Computed values

1. (110) Sr2PdAg surface in P4/mmm, 10.6 Å thick film: HSE06 (remark: doubtful: it includes the strain energy of another functional's geometry) γ_surf 0.49 J/m^2
2. rock-salt TiN in Fm-3m, Sc substituting for Ti, 3.7% Sc: LDA (VWN) D(E) averaged from about 0.4 eV below to about 0.4 eV above EF 0.406 states/eV per atom
3. lutetium scandate (LuScO3) in P6_3/mmc, Y atom occupying a Sc lattice site, 1/6 substitution: PET-OMAD-S (machine-learned potential) substitution energy E_sub 0.44 eV
4. vanadium pentoxide (V2O5) in C2/m, 2D slab, 2 ML: rVV10 VBM depth below vacuum 8.81 eV
5. (110) CoPt2 surface in I4_1/amd, 4.0 Å thick film: PBEsol γ_surf 2.43 J/m^2
6. Sb6SSe3Te5 in Cm, sheet, 1 layer: r²SCAN+D3(BJ) (remark: doubtful) conduction band minimum below the vacuum level 4.35 eV
7. Hf2Co3Al in P6_3/mmc: SevenNet-l3i5 (machine-learned potential) lowest optical phonon frequency at Γ (imaginary shown as negative) 45.61 cm^-1
8. CdGa2SiAs4 in I-42m: vdW-DF3-opt2 E_f -0.19 eV per atom
9. (110) HgSb2 surface in I4_1/amd, 10.3 Å thick film: HSE06 E_vac − EF 4.51 eV
10. MgBe3Po4 in P-43m: r2SCAN directionally averaged hole effective mass (harmonic mean) 0.224 m0, VRH shear modulus G 23.43 GPa, Young's modulus E in the Hill approximation 59.82 GPa, E_mix (ref. BePo and MgPo, both F-43m) 59.76 meV atom⁻¹, νH 0.277, longitudinal wave speed cL in a polycrystal 3.403 km/s
11. Na2UTe2O10 in C2/m, neutral vacancy on the O sublattice (site 4 of 5), periodic cell with 30 atoms: HSE06 calculated max. energy gap near EF 3.023 eV, calculated energy separation between the highest filled and lowest empty states 3.023 eV
12. Nb3TeCl7 in P-3m1, 2D slab, 1 layer thick: LDA (remark: doubtful) VBM depth below vacuum 5.65 eV
13. (110) CuGeP2 surface in I-42d, 3.7 Å thick film: HSE06 calculated E_gap 0.00 eV
14. Ru4IrNiAl6 in P4mm: HSE06 D(E) averaged from about 0.4 eV below to about 0.4 eV above EF 0.381 states/eV per atom
15. In6Ga2TeSe7 in Cm, 2D slab, 2 ML: HSE12 calculated E_gap 2.07 eV
16. LaScAgGa in F-43m, neutral Sc antisite on the La site, 32 atoms per supercell, pure elements as reference: HSE06 (remark: doubtful: it includes the strain energy of another functional's geometry) E_f -0.12 eV
17. Ca2PbI6 in R-3m, neutral vacancy on the I sublattice (site 3 of 3), periodic cell with 36 atoms: r²SCAN+D3(BJ) net μ_spin per cell 1 Bohr magnetons, largest atomic spin magnetic moment 0.110 Bohr magnetons
18. Sc2ZnAl3 in Pmm2, neutral vacancy on the Zn sublattice, periodic cell with 36 atoms: r2SCAN mean outward NN displacement Δr around the defect -0.097 Å, maximum host-atom displacement Δr_max 0.197 Å
19. La4Ti3O12 in R-3, Sc atom occupying a Ti lattice site (site 2 of 2), 1/6 substitution: r2SCAN substitution energy E_sub 2.21 eV
20. (10-10) Ti2GaC MAX phase surface in P6_3/mmc, 13.2 Å thick film: HSE06 E_vac − EF 3.74 eV
21. TaNiP in Pnma, (100) surface, 12.1 Å film: PBEsol D(E) averaged from about 0.2 eV below to about 0.2 eV above EF 0.582 states/eV per atom
22. CrAl in Imma, (110) surface, 8.6 Å film: PBEsol (remark: doubtful) calculated E_gap 0.00 eV
23. zeta′-Au5Sn: r²SCAN+SOC D(E) averaged from about 0.4 eV below to about 0.4 eV above EF 0.278 states/eV per atom
24. (11-20) Y3C2 surface in P-3m1, 5.4 Å thick film: SG4 D(E) averaged from about 0.2 eV below to about 0.2 eV above EF 0.769 states/eV per atom
25. Ca4MnCu5Ni2As8 in I-42m: PBEsol magnetic moment 0.13 Bohr magnetons per atom
26. LiBa2RuO6 in Fm-3m, Sr atom occupying a Ba lattice site, 1/8 substitution: MS0 D(E) averaged from about 0.4 eV below to about 0.4 eV above EF 0.378 states/eV per atom, spin polarization near EF 69.30 %, net μ_spin per cell 3.94 Bohr magnetons, largest atomic spin magnetic moment 0.682 Bohr magnetons
27. L21 TiPd2Al: SevenNet-l3i5 (machine-learned potential) E_f -0.78 eV per atom
28. FeAl6Ge2 in P-62m, (10-10) surface, 11.7 Å film: WC (remark: doubtful: it includes the strain energy of another functional's geometry) γ_surf 0.82 J/m^2
29. (110) MoCo8 surface in I4/mmm, 15.8 Å thick film: r2SCAN magnetic moment 1.46 Bohr magnetons per atom
30. copper germanium telluride (Cu2GeTe3) in Cm, B atom occupying a Ge lattice site, 1/5 substitution: PBEsol substitution energy E_sub 0.91 eV
31. Pt2Cu, thin (0001)-oriented layer, thickness ~13 Å, Pd replacing the outermost Pt atoms: LDA D(E) averaged from about 0.2 eV below to about 0.2 eV above EF 0.969 states/eV per atom
32. RhNi3 in Pm-3m, (111) surface, 8.2 Å film: PBEsol+DMFT largest paramagnetic-state d-shell local moment at long times 0.437 Bohr magnetons, maximum equal-time d-shell moment 1.236 Bohr magnetons, quasiparticle mass renormalization 2.087